DFT results

Calculations on ordered Hg0.4Zn0.6S0.2Se0.8 [R3m, #160] with DFT (PBEsol) yield an isotropic shear modulus μ (Hill approximation) of 21.52 GPa, a Hill-averaged Young's modulus of 57.69 GPa, a stiffness matrix element C11 of 91.46 GPa, a stiffness matrix element C12 of 43.85 GPa, a stiffness matrix element C13 of 41.06 GPa and a stiffness matrix element C33 of 107.5 GPa.
Calculations on ZrIn2 [Fddd, #70] with SCAN yield a mean atomic volume of 22.7 Å^3/atom.
Calculations on Zr2Fe2Sn [Cmmm, #65] with DFT (PBEsol) yield a DOS near EF (about ±0.2 eV) of 0.952 states/eV per atom, a spin polarisation near the Fermi level of -2.76 %, an isotropic shear modulus μ (Hill approximation) of 48.67 GPa, a Hill-averaged Young's modulus of 129.8 GPa, a max. atomic spin moment ms of 0.934 Bohr magnetons and a Poisson's ratio νH in the Hill approximation of 0.333.
Calculations on Ga5N2P2Sb [R3m, #160] with DFT (r2SCAN) yield a frequency of the lowest Γ-point optical mode (negative values denote imaginary frequencies) of 37.63 1/cm.
Calculations on ScTiRuFe [F-43m] (on the lattice of ScZrRuFe) with rSCAN (remark: doubtful) yield a magnetic moment per atom of 0.29 μ_B/atom.
Calculations on NiCu [R-3m, #166] with DFT (PBEsol) yield a magnetic moment per atom of 0.19 μ_B/atom.
With PET-OMat-S (machine-learned potential), we obtain for Ta2NbMo3C3 [P3m1] an isotropic shear modulus μ (Hill approximation) of 112.1 GPa, a Hill-averaged Young's modulus of 291.6 GPa, a stiffness matrix element C11 of 424.6 GPa, a stiffness matrix element C12 of 132.1 GPa, a stiffness matrix element C13 of 165.1 GPa and a stiffness matrix element C33 of 417.6 GPa.
With MACE-MPA-0 (machine-learned potential), we obtain for Zr2InS4 [P2/m] (remark: without LO-TO splitting) a highest Γ-point phonon frequency of 299 1/cm.
Calculations on CuAgZnSiSTe3 [P1, #1] (-0.8% equibiaxial strain in (001)) with hybrid DFT (HSE06) (remark: without LO-TO splitting) yield a highest Γ-point phonon frequency of 448 1/cm.
With HISS, we obtain for hexagonal antiperovskite Ba3NBi a calculated minimum direct band gap of 1.704 eV.
With DFT (r2SCAN), we obtain for CrMo2Os6Si3 [Immm, #71] (lattice parameters set to CrMo2Fe6Si3 values) (remark: doubtful: it relaxed to a cell whose proportions differ from the given one's by over 8%) a DOS near EF (about ±0.4 eV) of 0.553 states/eV per atom, a spin polarisation near the Fermi level of 5.83 % and a max. atomic spin moment ms of 2.001 Bohr magnetons.
With DFT (r2SCAN), we obtain for HfZrMoAu [P4mm] a crystal density of 12.32 g cm⁻³, a mean nearest-neighbor separation of 2.877 Å, a lattice constant a of 3.398 Å, a lattice constant c of 6.568 Å and an Au-site bond length averaged over the 8 nearest neighbours of 2.968 Å.
With DFT (PBEsol), we obtain for Na3Ir3Se5S [Cm, #8] a transverse acoustic velocity vT in polycrystalline form of 2.027 km s⁻¹ and a Debye temperature from elastic constants of 248.7 K.
With hybrid DFT (HSE06), we obtain for Cs2VI3F [Immm, #71] a magnetic moment per atom of 0.43 μ_B/atom.
With r2SCAN+SOC, we obtain for V3AgCu [I4mm, #107] an E_form of 0.11 eV per atom.
With r2SCAN+rVV10+SOC, we obtain for PbSn2ZnSe3S [Cm] a calculated E_gap of 0.82 eV.